{"compound": "Pd2RbCs3H4", "space_group": "Amm2", "method": "HSE06 hybrid DFT", "cell volume per atom [Å3/atom]": 27.0}
{"compound": "Ag2Au4Y", "space_group": "I4/mmm", "method": "PET-OMAD-S (machine-learned potential)", "cell volume per atom [Å3/atom]": 18.7}
{"compound": "AlPtCoTi", "space_group": "R3m", "system": "Ti-site Nb (NbTi), 1 in 8", "method": "r²SCAN+rVV10", "remark": "doubtful", "substitutional energy [eV]": 1.32}
{"compound": "Ni7Ca3Si2", "space_group": "R-3m", "method": "GGA-PBEsol", "bulk modulus [GPa]": 112}